Computed values

With sX-LDA, we obtain for a neutral Al vacancy (site 4 of 4) in Al4In2P5Sb (space group P3m1, #156) (calculated in a cell of 36 atoms) (remark: doubtful: the moment doesn't fit the electron count, so bands are partly filled on this k-mesh) a calculated largest eigenvalue gap in the neighborhood of the Fermi level of 0.617 eV, a calculated HOMO-LUMO energy gap ΔEHL of 0.000 eV, a cell spin magnetic moment of 2 μB and a largest local spin magnetic moment μ_spin of 0.353 μB.

Calculations on Au3Na2KP2 (space group R-3m, #166) with GW (G0W0 from r2SCAN) yield a calculated largest eigenvalue gap in the neighborhood of the Fermi level of 0.484 eV and a calculated HOMO-LUMO energy gap ΔEHL of 0.484 eV.